We ran rVV10 on a two-dimensional structure of Sn$_{2}$PtS$_{3}$Se$_{3}$ and found that its calculated smallest direct gap is 1.160 eV.

We ran DFT-PBEsol on thortveitite-type In$_{2}$Si$_{2}$O$_{7}$ (remark: doubtful) and found that its hole mass (harmonic mean over directions) is 1.959 m_e.